Ca2AgIn (Pmma) by SevenNet-0 (machine-learned potential) → formation energy -0.42 eV/atom
monoclinic Ba3Pd2Ge4 (C2/m, #12) by DFT-PBEsol → lowest optical-branch frequency at the BZ center (negative for an imaginary mode) 57.41 cm^-1
Sc3Zr, (0001) film, about 8 Å thick by WC → calculated band gap 0.00 eV
Sr2SbBr, (001) thin film, parent-cubic {100} orientation, thickness of about 10 Å, with replacement of the outermost antimony by bismuth by HISS → calculated smallest valence-to-conduction band gap at the same k-point 1.728 eV
triclinic WVS2Se2 (P1, #1) by rVV10 → D(E) averaged from about 0.4 eV below to about 0.4 eV above EF 0.576 states/eV per atom
monoclinic ZrO2 (P21/c), V substituting for Zr, 1 in 8 by DFT-HSE06 → calculated max. energy gap near EF 3.360 eV, calculated HOMO-LUMO gap 3.360 eV, total spin moment ms of the cell 1 μB [expt.: undoped ZrO2 (monoclinic, P21/c): band gap 5.83 eV (direct)]
rhombohedral Mn3Sn2S2 (R-3m, #166), neutral sulfur vacancy defect (Vac_S), 28-atom cell, chemical potentials of the pure elements by DFT-PBEsol → formation energy 3.19 eV
monoclinic SrTeV2O8 (C2/m, #12) by DFT-r2SCAN → energy at which optical absorption first reaches 10 per micrometre 2.222 eV, reflectance at 589 nm 24.59 %, 589 nm refractive index 2.959, 193 nm refractive index 2.237
trigonal Hf3ZrTaS10 (P3m1, #156), niobium replacing hafnium (Nb_Hf) (site 2 of 3), substituted fraction x = 1/9 by HSE06+D3(BJ) → D(E) averaged from about 0.4 eV below to about 0.4 eV above EF 0.241 states/eV per atom
PtNi3Ge4 (Pm), Cu substituting for Ni (site 2 of 3), 8.33% Cu by DFT-r2SCAN → lattice constant a 5.378 Å, cell parameter along the b axis 3.559 Å, length of lattice vector c 5.944 Å, ⟨dNN⟩ (dopant site, 10-fold coordination) 2.599 Å, volume change per atom 0.761 %
orthorhombic Pt2Cu5Zn (Pbam, #55), neutral zinc vacancy defect (Vac_Zn), periodic cell with 32 atoms by DFT-HSE06 → D(E) averaged from about 0.4 eV below to about 0.4 eV above EF 0.191 states/eV per atom
rhombohedral Zr2B (R-3m, #166) by DFT-r2SCAN → D(E) averaged from about 0.4 eV below to about 0.4 eV above EF 0.607 states/eV per atom
orthorhombic RaMg2S3 (Immm, #71) by r2SCAN+D4 → direction-averaged hole mass mh (harmonic mean) 0.523 m0
tetragonal CoAg3Zn4(110) slab (P4/mmm, #123), 8.0 Å thick layer by DFT-r2SCAN → D(E) averaged from about 0.2 eV below to about 0.2 eV above EF 0.323 states/eV per atom, maximum local spin moment 1.775 μB
orthorhombic lithium iron silicate (Pmn21, #31), antimony replacing iron (Sb_Fe), substituted fraction x = 1/4 by DFT-PBEsol → substitution energy E_sub 1.72 eV
tetragonal ordered NbGa1.5Al1.5 (P-4m2, #115), tantalum replacing niobium (Ta_Nb), substituted fraction x = 1/8 by DFT-r2SCAN → lattice constant a 3.806 Å, length of lattice vector c 8.571 Å, ⟨dNN⟩ (dopant site, 12-fold coordination) 2.807 Å, volume change per atom -0.061 %
D019 MoCo3, zirconium replacing cobalt (Zr_Co), substituted fraction x = 1/18 by DFT-PBEsol → lattice constant a 5.102 Å, length of lattice vector c 4.105 Å, ⟨dNN⟩ (dopant site, 12-fold coordination) 2.626 Å, volume change per atom 4.231 %
hexagonal iron diboride(10-10) slab (P63/mmc, #194), 4.8 Å thick layer by DFT-r2SCAN → specific surface energy 2.28 J/m^2
monoclinic Ba3YSb3 (C2/c, #15), rubidium replacing barium (Rb_Ba) (4-fold site), substituted fraction x = 1/12 by DFT-HSE06 → calculated max. energy gap near EF 0.706 eV, calculated HOMO-LUMO gap 0.000 eV
Ni4Zn (I4/m), (110) surface, 7.8 Å film by vdW-DF2 → vacuum work function 4.42 eV
trigonal Ba2Zn2O2SeTe(11-20) slab (P3m1, #156), 10.5 Å thick layer by r2SCAN+D3(BJ)-ATM → specific surface energy 0.54 J/m^2
rhombohedral V2Pd2C(10-11) slab (R-3m, #166), 7.3 Å thick layer by HSE12s → calculated band gap 0.00 eV
orthorhombic Ca2AuN(110) slab (Cmcm, #63), 10.3 Å thick layer by DFT (LDA) → electron affinity 2.77 eV
orthorhombic MgZr3Ir2NiAl2 (Amm2, #38) by SevenNet-0 (machine-learned potential) → GH 18.68 GPa, VRH Young's modulus 53.34 GPa, Poisson's ratio νH in the Hill approximation 0.427, polycrystalline longitudinal elastic wave velocity vl 4.201 km/s, S-wave velocity of the polycrystalline material 1.495 km/s, θD from elastic constants 194.6 K